Simulation summary

We ran r2SCAN on dilute-limit Ag incorporation in monoclinic Ni3Sn4 (space group C2/m) (remark: it replaces Ni; with a chemical potential of -0.42 eV for the replaced atom) and found that its solution enthalpy referenced to the pure solute element is 0.55 eV.
We ran r2SCAN on dilute-limit Si incorporation in tetragonal Ca2Pd5Cu2In (space group P4/mbm) (remark: it replaces Cu; with a chemical potential of -0.03 eV for the replaced atom) and found that its solution enthalpy referenced to the pure solute element is -1.32 eV.
We ran r2SCAN on a dilute Ga solute in eta-AuSn4 (space group Ccce) (remark: it replaces Sn; with a chemical potential of 0.0 eV for the replaced atom) and found that its solution enthalpy referenced to the pure solute element is -0.05 eV.
We ran r2SCAN on dilute-limit Pd incorporation in cubic TaW3 (space group Fm-3m) (remark: it replaces W; with a chemical potential of -0.03 eV for the replaced atom) and found that its solution enthalpy referenced to the pure solute element is 1.03 eV.
We ran r2SCAN on dilute C_Se in stannite Cu2HgSnSe4 (space group I-42m) (remark: with a chemical potential of -0.53 eV for the replaced atom) and found that its solution enthalpy referenced to the pure solute element is 3.61 eV.
When dilute-limit Zn incorporation in orthorhombic Sr2AuN (space group Cmcm) is calculated with r2SCAN (remark: it replaces Au; with a chemical potential of -0.93 eV for the replaced atom), the solution enthalpy referenced to the pure solute element is -0.05 eV.
When dilute-limit Ni incorporation in γ-Nb5Si3 is calculated with r2SCAN (remark: it replaces Si; with a chemical potential of -1.37 eV for the replaced atom), the solution enthalpy referenced to the pure solute element is 0.13 eV.
We ran r2SCAN on dilute-limit Bi incorporation in 211 MAX phase V2AlC (remark: it replaces Al; with a chemical potential of -0.67 eV for the replaced atom) and found that its solution enthalpy referenced to the pure solute element is 1.30 eV.
We ran r2SCAN on a dilute Co solute in CaIrO3 (space group Cmcm) (remark: it replaces Ir; with a chemical potential of -0.12 eV for the replaced atom) and found that its solution enthalpy referenced to the pure solute element is -0.86 eV.
We ran r2SCAN on a dilute Si solute in Co23B6 (space group Fm-3m) (remark: it replaces Co; with a chemical potential of 0.0 eV for the replaced atom) and found that its solution enthalpy referenced to the pure solute element is -1.00 eV.
We ran r2SCAN on dilute-limit Te incorporation in D8m V5Si3 (remark: it replaces Si; with a chemical potential of -1.19 eV for the replaced atom) and found that its solution enthalpy referenced to the pure solute element is 0.51 eV.
We ran r2SCAN on a dilute Mg solute in TbAgPb (space group P63mc) (remark: it replaces Tb; with a chemical potential of -1.61 eV for the replaced atom) and found that its solution enthalpy referenced to the pure solute element is 0.01 eV.
When dilute-limit Te incorporation in rhombohedral YNi12B6 (space group R-3m) is calculated with r2SCAN (remark: it replaces Y; with a chemical potential of -2.38 eV for the replaced atom), the solution enthalpy referenced to the pure solute element is 2.16 eV.
When dilute-limit Ga incorporation in cubic Ti3ZnN (space group Pm-3m) is calculated with r2SCAN (remark: it replaces Zn; with a chemical potential of -0.54 eV for the replaced atom), the solution enthalpy referenced to the pure solute element is -1.10 eV.
When dilute-limit Cu incorporation in cubic CaAu3Ga (space group Pa-3) is calculated with r2SCAN (remark: it replaces Ga; with a chemical potential of -0.59 eV for the replaced atom), the solution enthalpy referenced to the pure solute element is 0.15 eV.
We ran r2SCAN on dilute-limit Ru incorporation in orthorhombic Cu3Al (space group Pmmn) (remark: it replaces Cu; with a chemical potential of -0.07 eV for the replaced atom) and found that its solution enthalpy referenced to the pure solute element is 0.04 eV.